When the neutral O self-interstitial in copper indium gallium oxide Cu2InGaO4 in P-6m2 (supercell of 48 atoms) is calculated with DFT (PBE), the total spin moment per cell is 2 μB and the largest single-site spin moment (m_max) is 0.439 μB.

When substitutional N on the O site in stishovite (SiO2) in P42/mnm (1 in every 16 substituted) is calculated with WC, the total spin moment per cell is 1 μB and the largest single-site spin moment (m_max) is 0.750 μB.

When a neutral Cl vacancy (site 1 of 2) in AlCl3 in C2/m (under -1.5% of biaxial strain in the (001) plane, 32-atom cell) is calculated with PBEsol+D3(BJ), the total spin moment per cell is 1 μB and the largest single-site spin moment (m_max) is 0.310 μB.

When substitutional Mg on the Sc site (site 2 of 2) in scandium aluminum nitride ScAl3N4 in Cm (1 in every 4 substituted) is calculated with DFT (PBE), the total spin moment per cell is 0.998 μB and the largest single-site spin moment (m_max) is 0.172 μB.

We ran DFT (PBE) on a neutral Al vacancy (site 3 of 3) in Al2O3 in R-3 (40-atom cell) and found that its total spin moment per cell is 2.999 μB and its largest single-site spin moment (m_max) is 0.436 μB.

When In substituting for Si (site 5 of 7) in SnSi7C8 in Cm (1 in 14) is calculated with DFT (PBEsol) (remark: doubtful), the total spin moment per cell is 0.085 μB and the largest single-site spin moment (m_max) is 0.017 μB.

When Si substituting for B (site 3 of 3) in AlBP2 in P3m1 (1 in 9) is calculated with HSE06 hybrid DFT (remark: doubtful), the total spin moment per cell is 0.500 μB and the largest single-site spin moment (m_max) is 0.056 μB.

When P substituting for O (site 2 of 3) in thortveitite-type Mg2As2O7 in C2/m (14.3% P) is calculated with DFT-LDA, the total spin moment per cell is 1.096 μB and the largest single-site spin moment (m_max) is 0.461 μB.

When substitutional Ca on the Y site in fergusonite YTaO4 in C2/c (1 in every 4 substituted) is calculated with DFT (PBEsol) (remark: doubtful), the total spin moment per cell is 0.336 μB and the largest single-site spin moment (m_max) is 0.038 μB.

When substitutional Sn on the As site (site 5 of 5) in Ga3Al3PAs5 in P3m1 (Sn doping level: 20%) is calculated with SCAN (remark: doubtful), the total spin moment per cell is 0.305 μB and the largest single-site spin moment (m_max) is 0.071 μB.

When substitutional Cu on the Zn site in magnesium zinc oxide Mg3ZnO4 in Pm-3m (1 in every 4 substituted) is calculated with PBEsol+D3(BJ)+U (remark: doubtful), the total spin moment per cell is 1 μB and the largest single-site spin moment (m_max) is 0.507 μB.

We ran MS2 on substitutional Te on the I site in CsICl2 in R-3m (1 in every 8 substituted) and found that its total spin moment per cell is 1 μB and its largest single-site spin moment (m_max) is 0.406 μB.